Calculations on LaMg2Ni9 [R-3m] with r²SCAN yield a lead of parallel spins with both orders on one structure of 12.2 meV per magnetic atom, a change of the lead of parallel spins for each 1% more volume of 0.47 meV per magnetic atom, a size of the moments with parallel spins over that in the opposed order of 1.55 and an excess volume of parallel spins over the opposed order of 0.30 %.
With r2SCAN+U, we obtain for calcite-type vanadium(III) borate [R-3c, rhombohedral] a lead of parallel spins with both orders on one structure of 7.2 meV per magnetic atom, a change of the lead of parallel spins for each 1% more volume of -0.11 meV per magnetic atom, an excess volume of parallel spins over the opposed order of -0.02 % and a size of the moments with parallel spins over that in the opposed order of 1.01.
With r2SCAN+U, we obtain for NiReF6 [I4/m, tetragonal] a lead of parallel spins with both orders on one structure of -8.7 meV per magnetic atom, a change of the lead of parallel spins for each 1% more volume of 1.69 meV per magnetic atom, an excess volume of parallel spins over the opposed order of 0.76 %, a size of the moments with parallel spins over that in the opposed order of 1.01, a size of the change in the lead of parallel spins for 1% more volume of 1.69 meV per magnetic atom and a size of the change of volume that would bring the two orders level of 4.2 %.
With r2SCAN+U, we obtain for Cu2NiSnO4 [P2/m, monoclinic] a lead of parallel spins with both orders on one structure of -3.6 meV per magnetic atom, a change of the lead of parallel spins for each 1% more volume of 0.15 meV per magnetic atom, a size of the moments with parallel spins over that in the opposed order of 1.01 and an excess volume of parallel spins over the opposed order of 0.02 %.
With r²SCAN, we obtain for MgMn2Ni3Sb3 [Imm2, orthorhombic] a lead of parallel spins with both orders on one structure of 37.0 meV per magnetic atom, a change of the lead of parallel spins for each 1% more volume of -0.31 meV per magnetic atom, an excess volume of parallel spins over the opposed order of -0.06 % and a size of the moments with parallel spins over that in the opposed order of 0.98.
With r2SCAN+U, we obtain for NiF3 (nickel(III) fluoride) [R-3, rhombohedral] a lead of parallel spins with both orders on one structure of 10.8 meV per magnetic atom, a change of the lead of parallel spins for each 1% more volume of 0.42 meV per magnetic atom, an excess volume of parallel spins over the opposed order of 0.14 % and a size of the moments with parallel spins over that in the opposed order of 1.06.